clean (110) surface of molybdenum, reaction pyrrole → NC4H4* + H* (by N-H scission), 1.12 nm² cell, gas at 10 Pa by transition-state theory on r²SCAN+rVV10 (remark: this method missed its lab check on sticking probabilities; with estimated vibrations) -> base-10 logarithm of the per-site net rate in s⁻¹ at 150 °C, assuming no competing reactions 4.3, base-10 logarithm of the per-site net rate in s⁻¹ at 250 °C, assuming no competing reactions 4.4, base-10 logarithm of the per-site net rate in s⁻¹ at 350 °C, assuming no competing reactions 4.4, base-10 logarithm of the per-site net rate in s⁻¹ at 450 °C, assuming no competing reactions 4.4
MFM capacitor at V = 0 (film: Pca21 Hf0.5Zr0.5O2 (001), both electrodes: TiN (111) with Ti termination), 8 cation planes thick, ordered alloy, rock-salt TiN strained to fit the film, abrupt single-domain model, polarization counted from cubic fluorite, with Ti in place of all the outermost cations at its top interface, polarized toward the top interface, planes counted from the interface that the polarization points away from by r²SCAN+rVV10 (remark: not checked against measurements; the film became distorted at an interface) -> average Bader charge of the cations in cation plane 7 2.62 e, average Bader charge of the cations in cation plane 8 1.56 e
dissociation step MoO(NH)(ad) → MoO(ad) + NH(ad) on β-Mo2N(001) with mixed Mo/N termination by r²SCAN+rVV10//rev-vdW-DF2 (remark: this method puts whole depositions too far uphill) -> reaction energy with each species adsorbed separately 1.12 eV
amorphous In-Ga-Zn oxide (In:Ga:Zn = 1:1:2), O atom (bonded to 2 Ga and 1 Zn; to 1 In, 2 Ga and 1 Zn without the defect; 3.96 Å from the defect) at interstitial H (charge -1; as a hydroxyl; nearest metals Zn at 2.3 Å, Zn at 2.4 Å, In at 2.5 Å, Zn at 2.8 Å and Zn at 3.1 Å) by LAK on r²SCAN geometries (remark: such values missed their lab check; a learned potential made the glass; metals trap two of the electrons, and in HSE06 such forms are almost never as stable as charge +1) -> ¹⁷O C_Q 4.53 MHz
O at an interstitial site in amorphous In-Ga oxide (In:Ga = 1:1 at. ratio), at a site where it rests at charge 0 as a peroxide ion, with O bonded to In at 2.24 Å, In at 2.39 Å, In at 2.63 Å, and O bonded to In at 2.13 Å, In at 2.17 Å, Ga at 2.34 Å by r²SCAN (remark: a learned potential made the glass; not checked against measurements, and a related check on crystals missed; the RPA puts such levels lower in energy; one site in one model) -> transition level (0/2-) below Ec 1.02 eV
amorphous 5:1:6 indium-gallium-zinc oxide, O atom (of a hydroxyl; neighbours Zn at 2.09 Å (which has 4 O), In at 2.32 Å (6 O), In at 2.39 Å (5 O); H at 0.968 Å; 0.97 Å from the defect) at interstitial H (charge +1; as a hydroxyl; nearest metals Zn at 2.6 Å, In at 2.7 Å, In at 2.7 Å, In at 2.9 Å and Zn at 2.9 Å), 1 eV broadening, energy scale calibrated to ZnO's measured peak by r²SCAN with half a core hole (remark: such values missed their lab check; a learned potential made the glass) -> onset energy of the oxygen K-edge NEXAFS spectrum at the 0.25 Mb level 533.09 eV, centre of gravity of the oxygen K-edge X-ray absorption spectrum over 528–548 eV 539.62 eV, photon energy of the 1st of 3 absorption maxima at the oxygen K edge 535.2 eV, O K-edge NEXAFS peak energy (2nd peak out of 3) 538.4 eV, energy of the 3rd of 3 absorption maxima at the oxygen K edge 540.8 eV
a-InGaZnO4 at a low density of 5.53 g/cm³, Ga atom (bonded to 4 O; 3.86 Å from the defect) at an O vacancy holding one H (charge +1; as H on metal; the missing O was bonded to 2 In, 1 Ga and 1 Zn; nearest metals Ga at 1.7 Å, Zn at 2.0 Å, In at 2.6 Å, In at 2.9 Å and Ga at 3.2 Å) by LAK on r²SCAN geometries (remark: such values missed their lab check; a learned potential made the glass) -> NQCC C_Q for Ga-71 -7.4 MHz
amorphous SiO2 with 4.1×10¹⁴ OH/cm², reaction [C6H4N3]* + HfCp(NMe2)3 → NMe2* + [C6H4N3]Hf(C5H5)(NMe2)2 (HfCp(NMe2)3 = (cyclopentadienyl)tris(dimethylamido)hafnium) at a full inhibitor layer of benzotriazole (bound by benzotriazole + OH* → C6H4N3* + H2O; 2.1 per nm²), 1.45 nm² cell by r²SCAN+rVV10 (remark: not checked against measurements; an unconfirmed saddle; one patch of a glass that a learned potential made; the slab has a lower form) -> energy of the transition state with respect to the separated reactants 0.12 eV, reaction barrier from the adsorbed state 1.10 eV